Relaxed structures from a DFT study of MoO2Cl2 adsorbed on Si-terminated Mo3Si(110) precovered with 11.8 O per nm²

They can include metastable forms and reference structures, such as a clean host or a free molecule. Learned potentials proposed many of the starting structures, and made any amorphous part.

A slab (Cl2Mo49O18Si24), relaxed in rev-vdW-DF2 with the first 32 atoms held:
93
Lattice="11.9807 0 0 -3.9936 11.2955 0 0 0 25" pbc="T T F"
Si 5.99 0 6
Si 9.984 1.412 6
Si 1.997 2.824 6
Si 5.99 4.236 6
Si -1.997 5.648 6
Si 1.997 7.06 6
Si 5.99 8.472 6
Si -1.997 9.884 6
Mo 0.499 0.706 6.865
Mo 3.494 0.706 6.865
Mo -0.499 3.53 6.865
Mo 8.486 3.53 6.865
Mo 4.493 6.354 6.865
Mo 7.488 6.354 6.865
Mo 0.499 9.178 6.865
Mo 3.494 9.178 6.865
Mo 7.987 0.706 7.729
Mo 5.99 2.118 7.729
Mo 3.994 3.53 7.729
Mo 1.997 4.942 7.729
Mo 0 6.354 7.729
Mo -1.997 7.766 7.729
Mo 7.987 9.178 7.729
Mo 5.99 10.589 7.729
Mo 1.498 2.118 8.594
Mo 10.483 2.118 8.594
Mo 6.489 4.942 8.594
Mo 9.485 4.942 8.594
Mo 2.496 7.766 8.594
Mo 5.491 7.766 8.594
Mo -1.498 10.589 8.594
Mo 1.498 10.589 8.594
Si 8.002 7.064 9.428
Si 4.02 9.879 9.45
Si -3.945 11.284 9.419
Si 3.989 1.376 9.479
Si 7.96 2.84 9.475
Si 0.013 4.28 9.463
Si 3.987 5.659 9.487
Si -0.054 8.502 9.465
Mo 9.45 0.675 10.32
Mo -1.482 6.371 10.311
Mo 1.464 6.357 10.337
Mo 6.52 9.26 10.258
Mo 6.543 0.759 10.362
Mo 5.451 3.489 10.41
Mo 2.525 3.592 10.351
Mo -2.553 9.133 10.399
Mo 0.024 2.153 11.004
Mo 2.034 9.195 11.021
Mo 9.992 3.442 11.134
Mo 6.038 6.382 11.083
Mo 8.005 4.98 11.204
Mo 4 7.735 11.232
Mo -0.013 10.532 11.319
Mo 2.008 0.742 11.354
Mo 7.439 10.819 11.952
Mo 4.455 1.969 12.089
Mo 3.4 5.036 12.142
Mo 8.396 7.618 12.145
Mo -0.445 7.737 12.084
Mo 0.578 5.016 12.184
Mo 4.678 10.679 12.175
Mo 7.508 2.126 12.28
Si 6.073 8.556 12.601
Si 10.001 5.571 12.776
Si 5.843 4.09 12.901
O 7.501 4.152 13.048
Si -2.342 9.681 13.027
O 4.754 0.161 13.083
O 9.43 2.609 13.085
O -2.826 11.24 13.105
O 2.694 1.773 13.152
O -0.739 9.492 13.215
Si 2.153 10.572 13.194
Si 10.823 1.745 13.284
Si 1.327 2.707 13.264
O 3.327 6.979 13.302
Si 1.972 7.981 13.255
O 7.408 0.337 13.536
O 0.769 6.882 13.546
O -1.992 7.07 13.464
O 10.255 0.195 13.556
O 5.782 2.525 13.56
O 1.939 4.23 13.582
O -0.91 4.68 13.591
O 4.832 4.995 13.843
O 8.405 8.916 13.78
Mo 5.272 6.956 14.089
O 0.095 2.205 14.293
O 2.057 9.298 14.284
Cl 7.123 6.308 15.253
Cl 4.716 8.57 15.58

A slab (Cl2Mo49O18Si24), relaxed in rev-vdW-DF2 with the first 32 atoms held:
93
Lattice="11.9807 0 0 -3.9936 11.2955 0 0 0 25" pbc="T T F"
Si 5.99 0 6
Si 9.984 1.412 6
Si 1.997 2.824 6
Si 5.99 4.236 6
Si -1.997 5.648 6
Si 1.997 7.06 6
Si 5.99 8.472 6
Si -1.997 9.884 6
Mo 0.499 0.706 6.865
Mo 3.494 0.706 6.865
Mo -0.499 3.53 6.865
Mo 8.486 3.53 6.865
Mo 4.493 6.354 6.865
Mo 7.488 6.354 6.865
Mo 0.499 9.178 6.865
Mo 3.494 9.178 6.865
Mo 7.987 0.706 7.729
Mo 5.99 2.118 7.729
Mo 3.994 3.53 7.729
Mo 1.997 4.942 7.729
Mo 0 6.354 7.729
Mo -1.997 7.766 7.729
Mo 7.987 9.178 7.729
Mo 5.99 10.589 7.729
Mo 1.498 2.118 8.594
Mo 10.483 2.118 8.594
Mo 6.489 4.942 8.594
Mo 9.485 4.942 8.594
Mo 2.496 7.766 8.594
Mo 5.491 7.766 8.594
Mo -1.498 10.589 8.594
Mo 1.498 10.589 8.594
Si 0.027 8.448 9.421
Si 0.03 0.024 9.471
Si 3.956 1.442 9.459
Si 7.945 2.831 9.458
Si 0.03 4.245 9.464
Si 4 5.666 9.469
Si 7.999 7.055 9.466
Si 3.972 9.877 9.498
Mo 9.409 0.664 10.339
Mo 6.479 0.757 10.309
Mo 5.462 3.517 10.29
Mo 2.477 3.564 10.341
Mo 1.468 6.335 10.339
Mo -1.49 6.386 10.329
Mo -2.538 9.155 10.346
Mo 6.518 9.258 10.334
Mo 10.002 3.483 11.022
Mo 0.007 10.581 11.021
Mo -0.033 2.073 11.19
Mo 6.103 6.349 11.161
Mo 3.995 7.742 11.193
Mo 8.097 4.907 11.286
Mo 2.043 9.203 11.337
Mo 2.04 0.698 11.35
Mo -0.578 7.936 11.949
Mo 3.572 5.025 12.004
Mo 7.443 2.038 12.116
Mo 4.529 2.113 12.072
Mo 0.426 4.945 12.128
Mo 8.575 7.666 12.109
Mo 7.508 10.689 12.122
Mo 4.503 10.664 12.179
Si 5.891 4.35 12.719
Si 5.979 8.566 12.702
Si 1.938 3.139 12.922
O 1.18 8.257 13.044
O 11.351 1.275 13.111
O 2.772 1.708 13.107
O 8.958 5.833 13.105
O 3.502 6.866 13.105
Si 9.903 2.079 13.209
O 7.344 3.854 13.234
O 6.712 7.199 13.216
O 2.686 10.185 13.172
O -2.628 10.957 13.158
Si 1.846 6.765 13.265
Si -1.237 10.077 13.299
Si 1.271 11.062 13.259
Si 10.071 4.644 13.361
O 8.656 1.016 13.515
O 5.816 1.319 13.515
O 4.577 3.802 13.541
O -1.76 8.495 13.556
O 6.053 9.954 13.605
O -0.534 5.299 14.033
O 9.772 3.311 14.315
O 0.019 10.59 14.289
Mo 1.061 4.22 14.895
O 0.166 2.907 15.417
Cl 1.612 6.732 15.423
Cl 2.979 3.91 16.118

A slab (Cl2Mo49O18Si24), relaxed in rev-vdW-DF2 with the first 32 atoms held:
93
Lattice="11.9807 0 0 -3.9936 11.2955 0 0 0 25" pbc="T T F"
Si 5.99 0 6
Si 9.984 1.412 6
Si 1.997 2.824 6
Si 5.99 4.236 6
Si -1.997 5.648 6
Si 1.997 7.06 6
Si 5.99 8.472 6
Si -1.997 9.884 6
Mo 0.499 0.706 6.865
Mo 3.494 0.706 6.865
Mo -0.499 3.53 6.865
Mo 8.486 3.53 6.865
Mo 4.493 6.354 6.865
Mo 7.488 6.354 6.865
Mo 0.499 9.178 6.865
Mo 3.494 9.178 6.865
Mo 7.987 0.706 7.729
Mo 5.99 2.118 7.729
Mo 3.994 3.53 7.729
Mo 1.997 4.942 7.729
Mo 0 6.354 7.729
Mo -1.997 7.766 7.729
Mo 7.987 9.178 7.729
Mo 5.99 10.589 7.729
Mo 1.498 2.118 8.594
Mo 10.483 2.118 8.594
Mo 6.489 4.942 8.594
Mo 9.485 4.942 8.594
Mo 2.496 7.766 8.594
Mo 5.491 7.766 8.594
Mo -1.498 10.589 8.594
Mo 1.498 10.589 8.594
Si 8 7.058 9.437
Si 4.01 9.902 9.436
Si -3.936 11.29 9.416
Si 3.979 1.378 9.478
Si 7.967 2.838 9.474
Si 0.023 4.29 9.467
Si 3.982 5.641 9.478
Si -0.053 8.505 9.469
Mo 6.539 9.264 10.237
Mo 9.452 0.672 10.323
Mo -1.485 6.376 10.315
Mo 6.54 0.757 10.354
Mo 5.459 3.479 10.406
Mo 2.531 3.6 10.365
Mo 1.478 6.371 10.351
Mo -2.563 9.126 10.41
Mo 0.034 2.16 10.999
Mo 2.047 9.181 11.044
Mo 10.002 3.446 11.129
Mo 6.026 6.346 11.099
Mo 4.044 7.782 11.106
Mo 8.023 4.975 11.207
Mo 2.003 0.732 11.342
Mo -0.005 10.513 11.332
Mo 7.423 10.805 11.95
Mo 4.456 1.953 12.078
Mo -0.449 7.749 12.085
Mo 0.579 5.022 12.178
Mo 3.406 5.061 12.199
Mo 8.365 7.642 12.188
Mo 4.642 10.663 12.164
Mo 7.522 2.125 12.271
Si 6.024 8.551 12.561
Si 9.992 5.582 12.777
Si 5.86 4.075 12.891
Si -2.346 9.683 13.048
O 4.754 0.156 13.082
O 2.698 1.768 13.14
O 9.438 2.606 13.069
O 7.517 4.137 13.051
O -2.835 11.239 13.095
O -0.74 9.499 13.219
Si 2.147 10.559 13.211
Si 10.839 1.753 13.269
Si 1.331 2.702 13.256
Si 2.053 7.929 13.3
O 10.274 0.207 13.539
O 7.404 0.341 13.52
O 5.811 2.488 13.521
O 0.755 6.901 13.511
O -1.997 7.068 13.48
O 1.931 4.225 13.581
O -0.917 4.673 13.571
O 3.256 6.854 13.745
O 8.425 8.912 13.826
O 4.784 4.832 13.881
Mo 5.218 6.809 13.902
O 0.103 2.207 14.289
O 2.05 9.289 14.293
Cl 5.18 9.032 14.891
Cl 6.972 6.3 15.278

A slab (Cl2Mo49O18Si24), relaxed in rev-vdW-DF2 with the first 32 atoms held:
93
Lattice="11.9807 0 0 -3.9936 11.2955 0 0 0 25" pbc="T T F"
Si 5.99 0 6
Si 9.984 1.412 6
Si 1.997 2.824 6
Si 5.99 4.236 6
Si -1.997 5.648 6
Si 1.997 7.06 6
Si 5.99 8.472 6
Si -1.997 9.884 6
Mo 0.499 0.706 6.865
Mo 3.494 0.706 6.865
Mo -0.499 3.53 6.865
Mo 8.486 3.53 6.865
Mo 4.493 6.354 6.865
Mo 7.488 6.354 6.865
Mo 0.499 9.178 6.865
Mo 3.494 9.178 6.865
Mo 7.987 0.706 7.729
Mo 5.99 2.118 7.729
Mo 3.994 3.53 7.729
Mo 1.997 4.942 7.729
Mo 0 6.354 7.729
Mo -1.997 7.766 7.729
Mo 7.987 9.178 7.729
Mo 5.99 10.589 7.729
Mo 1.498 2.118 8.594
Mo 10.483 2.118 8.594
Mo 6.489 4.942 8.594
Mo 9.485 4.942 8.594
Mo 2.496 7.766 8.594
Mo 5.491 7.766 8.594
Mo -1.498 10.589 8.594
Mo 1.498 10.589 8.594
Si 7.992 7.025 9.431
Si -0.024 8.501 9.4
Si 4.026 9.912 9.43
Si 3.969 1.39 9.51
Si 7.987 2.827 9.466
Si -0.007 4.291 9.486
Si 3.979 5.628 9.468
Si -3.94 11.253 9.463
Mo 9.517 0.647 10.31
Mo 6.564 0.769 10.331
Mo 1.475 6.34 10.339
Mo 6.537 9.189 10.295
Mo 5.443 3.472 10.366
Mo 2.504 3.577 10.359
Mo -1.498 6.378 10.386
Mo -2.487 9.11 10.366
Mo 0.015 2.146 11.006
Mo 2.084 9.203 11.023
Mo 9.942 3.479 11.148
Mo 4.014 7.783 11.103
Mo 7.947 4.919 11.154
Mo 5.907 6.321 11.189
Mo 0.101 10.639 11.329
Mo 1.979 0.679 11.36
Mo -0.169 7.854 11.916
Mo 8.203 7.648 11.991
Mo 7.492 10.636 12.044
Mo 4.494 2.019 12.126
Mo 7.56 2.14 12.107
Mo 4.649 10.646 12.099
Mo 0.481 5.036 12.181
Mo 3.308 5.025 12.206
Si 5.874 4.232 12.843
Si 5.827 8.519 12.883
Si -2.034 9.374 12.882
Si -1.973 6.08 12.98
O 4.859 0.277 13.127
O 9.408 2.706 13.092
O 8.38 5.77 13.062
O -0.419 9.566 13.095
O 2.636 1.698 13.151
Si 10.755 1.73 13.225
Si 1.263 2.635 13.235
Si 2.212 10.616 13.213
O -2.748 10.808 13.22
Si 2.133 7.937 13.344
O 7.377 8.934 13.415
O 10.205 0.181 13.497
O 7.478 0.356 13.493
O 6.132 2.715 13.507
O 0.73 7.039 13.505
O 1.804 4.177 13.556
O -2.146 7.768 13.582
O -0.967 5.065 13.691
O 4.498 4.543 13.828
O 3.135 6.705 13.862
Mo 5.067 6.471 14.01
O 0.019 2.166 14.261
O 2.162 9.329 14.28
Cl 5.12 8.621 15.156
Cl 6.583 5.741 15.563

A slab (Cl2Mo49O18Si24), relaxed in rev-vdW-DF2 with the first 32 atoms held:
93
Lattice="11.9807 0 0 -3.9936 11.2955 0 0 0 25" pbc="T T F"
Si 5.99 0 6
Si 9.984 1.412 6
Si 1.997 2.824 6
Si 5.99 4.236 6
Si -1.997 5.648 6
Si 1.997 7.06 6
Si 5.99 8.472 6
Si -1.997 9.884 6
Mo 0.499 0.706 6.865
Mo 3.494 0.706 6.865
Mo -0.499 3.53 6.865
Mo 8.486 3.53 6.865
Mo 4.493 6.354 6.865
Mo 7.488 6.354 6.865
Mo 0.499 9.178 6.865
Mo 3.494 9.178 6.865
Mo 7.987 0.706 7.729
Mo 5.99 2.118 7.729
Mo 3.994 3.53 7.729
Mo 1.997 4.942 7.729
Mo 0 6.354 7.729
Mo -1.997 7.766 7.729
Mo 7.987 9.178 7.729
Mo 5.99 10.589 7.729
Mo 1.498 2.118 8.594
Mo 10.483 2.118 8.594
Mo 6.489 4.942 8.594
Mo 9.485 4.942 8.594
Mo 2.496 7.766 8.594
Mo 5.491 7.766 8.594
Mo -1.498 10.589 8.594
Mo 1.498 10.589 8.594
Si 3.96 1.452 9.429
Si 0.04 4.202 9.403
Si 4.009 5.663 9.421
Si 0.037 0.04 9.508
Si 7.948 2.826 9.468
Si 7.99 7.045 9.492
Si 0.03 8.434 9.457
Si 3.988 9.889 9.496
Mo 6.506 0.711 10.297
Mo 5.466 3.525 10.307
Mo 1.484 6.328 10.319
Mo -1.474 6.361 10.274
Mo -2.505 9.109 10.329
Mo 9.452 0.651 10.363
Mo 2.498 3.572 10.376
Mo 6.538 9.234 10.355
Mo 9.956 3.524 11.012
Mo -0.008 10.56 11.005
Mo 3.986 7.787 11.132
Mo 5.992 6.364 11.194
Mo 2.052 0.703 11.317
Mo 1.992 9.165 11.341
Mo -0.037 2.15 11.356
Mo 7.983 4.968 11.359
Mo 0.276 4.951 11.924
Mo 4.572 2 11.951
Mo 7.479 2.03 12.063
Mo 3.513 5.106 12.055
Mo -0.556 7.69 12.055
Mo 7.576 10.633 12.088
Mo 8.586 7.794 12.16
Mo 4.405 10.623 12.199
Si 6.044 8.49 12.81
Si 2.177 3.165 13.018
Si 5.749 4.383 12.978
O 11.223 1.147 13.128
O 0.547 3.226 13.128
O 7.303 3.822 13.083
Si 2.47 7.08 13.126
O 1.179 8.087 13.128
O 2.541 10.218 13.122
O -2.591 11.006 13.082
O 2.869 1.699 13.158
Si 9.916 2.176 13.241
O 8.732 5.904 13.181
Si -1.227 10.066 13.229
Si 10.016 4.862 13.298
Si 1.18 11.136 13.282
O 8.634 1.15 13.546
O 5.774 1.38 13.542
O -0.639 5.883 13.503
O -1.788 8.522 13.526
O 7.518 9.034 13.468
O 2.837 4.36 13.871
Mo 5.01 6.799 14.249
O 9.956 3.508 14.282
O -0.031 10.58 14.295
O 5.4 4.951 14.497
Cl 4.911 9.624 14.517
O 3.16 7.061 14.633
Cl 6.62 7.276 15.789

A slab (Cl2Mo49O18Si24), relaxed in rev-vdW-DF2 with the first 32 atoms held:
93
Lattice="11.9807 0 0 -3.9936 11.2955 0 0 0 25" pbc="T T F"
Si 5.99 0 6
Si 9.984 1.412 6
Si 1.997 2.824 6
Si 5.99 4.236 6
Si -1.997 5.648 6
Si 1.997 7.06 6
Si 5.99 8.472 6
Si -1.997 9.884 6
Mo 0.499 0.706 6.865
Mo 3.494 0.706 6.865
Mo -0.499 3.53 6.865
Mo 8.486 3.53 6.865
Mo 4.493 6.354 6.865
Mo 7.488 6.354 6.865
Mo 0.499 9.178 6.865
Mo 3.494 9.178 6.865
Mo 7.987 0.706 7.729
Mo 5.99 2.118 7.729
Mo 3.994 3.53 7.729
Mo 1.997 4.942 7.729
Mo 0 6.354 7.729
Mo -1.997 7.766 7.729
Mo 7.987 9.178 7.729
Mo 5.99 10.589 7.729
Mo 1.498 2.118 8.594
Mo 10.483 2.118 8.594
Mo 6.489 4.942 8.594
Mo 9.485 4.942 8.594
Mo 2.496 7.766 8.594
Mo 5.491 7.766 8.594
Mo -1.498 10.589 8.594
Mo 1.498 10.589 8.594
Si 0.032 4.226 9.431
Si 0.029 0.015 9.492
Si 3.958 1.434 9.474
Si 7.948 2.824 9.458
Si 4.001 5.66 9.46
Si 7.982 7.063 9.478
Si 0.012 8.438 9.466
Si 3.996 9.88 9.491
Mo 9.418 0.668 10.348
Mo 6.475 0.79 10.341
Mo 5.436 3.519 10.298
Mo 2.522 3.573 10.322
Mo 1.463 6.307 10.302
Mo -1.477 6.386 10.331
Mo 6.516 9.239 10.347
Mo -2.52 9.124 10.37
Mo 10.008 3.498 11.008
Mo -0.008 10.548 11.027
Mo -0.005 2.085 11.23
Mo 8.054 4.908 11.195
Mo 6.036 6.297 11.182
Mo 4.014 7.697 11.191
Mo 2.047 9.256 11.185
Mo 2.029 0.614 11.353
Mo 0.441 4.934 12.047
Mo 4.518 2.117 12.13
Mo 8.523 7.606 12.121
Mo 7.476 10.672 12.146
Mo 7.376 2.077 12.167
Mo 3.564 4.973 12.155
Mo -0.554 7.57 12.208
Mo 4.465 10.631 12.161
Si 1.897 2.951 12.73
Si 6.079 4.196 12.749
Si 1.869 7.209 12.7
Si 5.932 8.553 12.711
O 8.695 5.703 13.109
O -2.645 10.911 13.143
O 11.33 1.26 13.153
O 2.787 1.683 13.25
Si 9.924 2.138 13.2
O 3.421 6.837 13.195
O 6.687 7.193 13.211
Si -1.293 9.944 13.24
O 2.61 10.002 13.185
Si 10.043 4.769 13.259
Si 1.236 10.943 13.25
O 8.645 1.094 13.512
O 5.773 1.196 13.543
O 4.666 3.843 13.571
O 1.96 4.375 13.573
O -0.711 5.831 13.601
O -1.918 8.433 13.582
O 6.008 9.937 13.618
O -0.022 10.414 14.248
O 9.959 3.441 14.27
O 7.312 2.773 15.709
O 9.559 1.377 16.378
Cl 2.846 10.899 16.383
Mo 7.915 1.56 16.723
Cl 7.682 2.215 18.865

A slab (Mo48O16Si24), relaxed in rev-vdW-DF2 with the first 32 atoms held:
88
Lattice="11.9807 0 0 -3.9936 11.2955 0 0 0 25" pbc="T T F"
Si 5.99 0 6
Si 9.984 1.412 6
Si 1.997 2.824 6
Si 5.99 4.236 6
Si -1.997 5.648 6
Si 1.997 7.06 6
Si 5.99 8.472 6
Si -1.997 9.884 6
Mo 0.499 0.706 6.865
Mo 3.494 0.706 6.865
Mo -0.499 3.53 6.865
Mo 8.486 3.53 6.865
Mo 4.493 6.354 6.865
Mo 7.488 6.354 6.865
Mo 0.499 9.178 6.865
Mo 3.494 9.178 6.865
Mo 7.987 0.706 7.729
Mo 5.99 2.118 7.729
Mo 3.994 3.53 7.729
Mo 1.997 4.942 7.729
Mo 0 6.354 7.729
Mo -1.997 7.766 7.729
Mo 7.987 9.178 7.729
Mo 5.99 10.589 7.729
Mo 1.498 2.118 8.594
Mo 10.483 2.118 8.594
Mo 6.489 4.942 8.594
Mo 9.485 4.942 8.594
Mo 2.496 7.766 8.594
Mo 5.491 7.766 8.594
Mo -1.498 10.589 8.594
Mo 1.498 10.589 8.594
Si 0.021 4.231 9.421
Si 0.024 8.453 9.44
Si 0.028 0.021 9.468
Si 3.965 1.441 9.464
Si 7.931 2.829 9.452
Si 4.019 5.674 9.466
Si 7.998 7.057 9.482
Si 3.963 9.87 9.529
Mo 9.408 0.668 10.345
Mo 6.484 0.754 10.325
Mo 5.467 3.511 10.319
Mo 2.519 3.576 10.286
Mo 1.476 6.344 10.309
Mo -1.493 6.388 10.319
Mo -2.524 9.167 10.35
Mo 6.514 9.264 10.344
Mo 9.989 3.474 10.977
Mo 0.025 10.595 11.044
Mo -0.036 2.073 11.166
Mo 6.103 6.346 11.18
Mo 3.998 7.722 11.235
Mo 2.064 0.712 11.357
Mo 8.128 4.905 11.358
Mo 2.029 9.202 11.414
Mo 0.427 4.948 12.037
Mo 3.581 4.999 12.013
Mo -0.572 7.895 11.988
Mo 4.51 2.128 12.123
Mo 7.472 2.054 12.124
Mo 8.588 7.676 12.111
Mo 7.517 10.705 12.122
Mo 4.523 10.719 12.219
Si 1.842 3.145 12.742
Si 5.966 8.572 12.717
Si 5.906 4.343 12.754
Si 1.786 6.737 12.976
O 11.389 1.293 13.115
O 8.988 5.846 13.124
O -2.608 10.972 13.15
O 2.722 1.821 13.2
Si 9.991 2.182 13.209
O 3.442 6.794 13.182
O 6.744 7.219 13.218
O 1.175 8.247 13.188
O 2.698 10.206 13.208
O 7.369 3.859 13.269
Si -1.69 4.813 13.262
Si -1.229 10.073 13.292
Si 1.276 11.079 13.285
O 8.731 1.135 13.545
O 5.819 1.333 13.546
O 4.575 3.814 13.573
O -1.783 8.505 13.567
O 6.062 9.962 13.619
O 10.058 3.475 14.27
O 0.011 10.605 14.297
